CoNiCu$_{3}$ [Cm, monoclinic] was studied in r2SCAN meta-GGA, where its density of states within about 0.4 eV of the Fermi level equals 0.567 states/eV per atom, its spin polarisation near the Fermi level equals -49.10 % and its largest spin moment on one atom equals 1.966 μB.

Within SCAN+rVV10, AlMo [R-3m, rhombohedral] is found to have a density of states within about 0.4 eV of the Fermi level of 0.601 states/eV per atom and an energy relative to the C2/m structure of 154.1 meV/atom.

Within DFT (PBEsol), Sr6TaO8 [Fm-3m] (-3% biaxial strain in the (001) plane) is found to have a density of states within about 0.4 eV of the Fermi level of 0.297 states/eV per atom, an energy relative to the unstrained cell of 18.53 meV/atom and a mean in-plane stress, positive in tension of -6.098 GPa.

Sn4Cd2S3Te3 [P3m1] was studied in mBEEF, where its density of states within about 0.4 eV of the Fermi level equals 0.099 states/eV per atom.

Within DFT (PBEsol), CrCuNi$_{2}$ [F222, orthorhombic] is found to have a density of states within about 0.4 eV of the Fermi level of 0.976 states/eV per atom and a largest spin moment on one atom of 2.238 μB.

Within optB88-vdW, LaFeIrSi$_{2}$ [F222, orthorhombic] (F222 ordered phase) is found to have a density of states within about 0.4 eV of the Fermi level of 0.529 states/eV per atom.

Within WC, PbTa$_{5}$C$_{3}$Ge$_{3}$ [P3m1, trigonal] is found to have a density of states within about 0.4 eV of the Fermi level of 0.593 states/eV per atom.

Within optB86b-vdW, PuRu$_{2}$Si$_{2}$ [Fmmm, orthorhombic] ((001) biaxial strain, ε = +2.4%) (remark: not the ground state) is found to have a density of states within about 0.4 eV of the Fermi level of 1.653 states/eV per atom and a largest spin moment on one atom of 4.891 μB.

Sc$_{4}$SbS$_{2}$ [Cmcm, orthorhombic] was studied in HSE06 hybrid DFT, where its density of states within about 0.4 eV of the Fermi level equals 0.397 states/eV per atom.

Ni6CuAgIn4 [I4/mmm] (on the lattice of Ni6CuAgAl4) was studied in r2SCAN meta-GGA, where its density of states within about 0.4 eV of the Fermi level equals 0.418 states/eV per atom.

Sc$_{2}$Cu$_{9}$Ga [P4/mmm, tetragonal] (in the unit cell of Sc$_{2}$Co$_{9}$Ga) was studied in r2SCAN meta-GGA, where its density of states within about 0.4 eV of the Fermi level equals 0.508 states/eV per atom.

Within DFT (PBEsol), UAg2Si2 [I4/mmm] is found to have a density of states within about 0.4 eV of the Fermi level of 1.411 states/eV per atom, a shear modulus (Hill average) of 50.12 GPa, a Young's modulus (Hill average) of 132.6 GPa, a largest spin moment on one atom of 2.115 μB, a Poisson's ratio (Hill average) of 0.323 and a longitudinal speed of sound in a polycrystal of 4.464 km/s.

Within vdW-DF3-opt1, Sr$_{2}$Mg$_{2}$ZnHg$_{3}$Si$_{4}$ [Cm, monoclinic] is found to have a density of states within about 0.4 eV of the Fermi level of 0.213 states/eV per atom.

Nb$_{2}$WReS$_{8}$ [Pmm2, orthorhombic] (Pmm2 chemical order, 57% hetero-pairs) was studied in rVV10, where its density of states within about 0.4 eV of the Fermi level equals 0.295 states/eV per atom and its energy relative to the Pmm2 order with 0% unlike pairs equals -95.38 meV/atom.

La$_{2}$PdGa$_{3}$ [Fmmm, orthorhombic] (in the unit cell of Sr$_{2}$PdGa$_{3}$) was studied in r2SCAN meta-GGA, where its density of states within about 0.4 eV of the Fermi level equals 0.790 states/eV per atom.

Within BLYP, La$_{3}$YAu$_{4}$Pb$_{4}$ [C2/m, monoclinic] is found to have a density of states within about 0.4 eV of the Fermi level of 0.448 states/eV per atom.

Sr$_{3}$W$_{2}$N$_{6}$ [I4/mmm, tetragonal] (in the unit cell of Ca$_{3}$W$_{2}$N$_{6}$) was studied in DFT (PBEsol), where its density of states within about 0.4 eV of the Fermi level equals 0.102 states/eV per atom.

Within DFT (PBEsol), HfNb$_{6}$C$_{2}$N$_{5}$ [Imm2, orthorhombic] (at 4 GPa) is found to have a density of states within about 0.4 eV of the Fermi level of 0.410 states/eV per atom.

Within DFT-LDA, Zr2TiPt4Si4 [Immm] (+2.4% uniaxial strain along [010]) is found to have a density of states within about 0.4 eV of the Fermi level of 0.432 states/eV per atom.

Sn$_{5}$Cd$_{2}$Se$_{3}$Te$_{4}$ [Imm2, orthorhombic] (in the unit cell of Sn$_{5}$Zn$_{2}$Se$_{3}$Te$_{4}$) was studied in vdW-DF2, where its density of states within about 0.4 eV of the Fermi level equals 0.186 states/eV per atom.

Within DFT (PBEsol), MnPd$_{2}$ [Pnma, orthorhombic] is found to have a density of states within about 0.4 eV of the Fermi level of 0.556 states/eV per atom and a largest spin moment on one atom of 3.767 μB. When MnPd2 (Pnma) is measured, the ordered moment is 4 μB (orthorhombic, powder, for Mn, sample with 32 at% Mn, neutron diffraction).

MnFe$_{4}$Pt$_{3}$Ni$_{4}$ [Pmmm, orthorhombic] was studied in WC, where its density of states within about 0.4 eV of the Fermi level equals 0.919 states/eV per atom, its spin polarisation near the Fermi level equals -43.48 % and its largest spin moment on one atom equals 3.361 μB.

Within DFT (PBEsol), Mg$_{2}$AgAu$_{3}$Hg$_{10}$ [Cm, monoclinic] (in the unit cell of Mg$_{2}$AgAu$_{3}$Zn$_{10}$) (remark: doubtful) is found to have a density of states within about 0.4 eV of the Fermi level of 0.233 states/eV per atom.

Within r2SCAN meta-GGA, MgCo$_{2}$AsP [Fmm2, orthorhombic] (I4mm ordered phase) is found to have a density of states within about 0.4 eV of the Fermi level of 0.600 states/eV per atom.